First-principles data

* Nb-Fe-Sn compound Nb2Fe3Sn [P63/mmc]: r²SCAN states at the Fermi level 0.65 per eV per atom
* zirconium bismuth sulfide (Zr8Bi2S) [C2/m]: r²SCAN states at the Fermi level 0.64 per eV per atom
* Sr-Au-Al-Sn compound Sr2Au3AlSn4 [P-4m2]: r²SCAN states at the Fermi level 0.25 per eV per atom
* ruthenium silicide (Ru2Si) [Pnma]: r²SCAN states at the Fermi level 0.73 per eV per atom
* Ca-Fe-Ni compound Ca3Fe2Ni4 [C2/m]: r²SCAN states at the Fermi level 0.61 per eV per atom
* Ca8Pd2Cu [Cm]: r²SCAN states at the Fermi level 0.64 per eV per atom
* Zr-Ta-Pd compound Zr2TaPd9 [P4/mmm]: r²SCAN states at the Fermi level 0.65 per eV per atom
* BaAu3Ga [I4mm]: r²SCAN states at the Fermi level 0.41 per eV per atom
* Fe-Be compound FeBe12 [I4/mmm]: r²SCAN states at the Fermi level 0.20 per eV per atom
* MgRhSn2 [Cmcm]: r²SCAN states at the Fermi level 0.32 per eV per atom
* ordered SrGa2.5Al1.5 [Ibam]: r²SCAN states at the Fermi level 0.21 per eV per atom
* Mn5Ru [Cmmm]: r²SCAN states at the Fermi level 0.54 per eV per atom
* Mg-Ag-Ga compound Mg2Ag3Ga2 [Immm]: r²SCAN states at the Fermi level 0.29 per eV per atom
* Ni4CuN [C2/c]: r²SCAN states at the Fermi level 0.56 per eV per atom
* GdPd3 [Pm-3m]: r²SCAN states at the Fermi level 0.27 per eV per atom
* ordered GeSe0.2S0.8 [C2/m]: r²SCAN states at the Fermi level 0.003 per eV per atom